Calculated properties

compound	method	remark	Ec(top layer) - Ec(bottom layer) [eV]
bilayer with PtSeS on top of Mo0.5W0.5Te2	r2SCAN+rVV10 with HSE06 band edges	-	-0.823
MoSe2 on MoSSe	r2SCAN+rVV10 with HSE06 band edges	-	-0.176
bilayer with Mo0.75W0.25Se2 on top of WS2	r2SCAN+rVV10 with HSE06 band edges	-	0.0407
bilayer with PtTeS on top of MoSeTe	r2SCAN+rVV10 with HSE06 band edges	unreliable, as it has next to no gap	-1.48
bilayer with SnS2 on top of HfS3	r2SCAN+rVV10 with HSE06 band edges	-	-0.269
bilayer with PtTeS on top of WSSe	r2SCAN+rVV10 with HSE06 band edges	unreliable, as it has next to no gap	-1.72
ZrS2 on MoS2	r2SCAN+rVV10 with HSE06 band edges	-	-0.825
WSSe on ZrS2	r2SCAN+rVV10 with HSE06 band edges	-	1.63
PtTeS on PtS2	r2SCAN+rVV10 with HSE06 band edges	-	-0.919
bilayer with MoSe2 on top of Mo0.25W0.75Te2	r2SCAN+rVV10 with HSE06 band edges	-	-0.153
bilayer with WSSe on top of HfSe2	r2SCAN+rVV10 with HSE06 band edges	-	1.40
bilayer with MoTeSe on top of HfSSe	r2SCAN+rVV10 with HSE06 band edges	-	0.586